orthorhombic sulfuryl dichloride [Fdd2], element: S, hole: whole by r²SCAN, with a whole hole → first inflection of the S K edge with a whole hole 2476.2 eV, first peak of the S K edge with a whole hole 2477.8 eV, cross-section at the first peak of the S K edge with a whole hole 0.486 Mb, tallest peak of the S K edge with a whole hole 2477.8 eV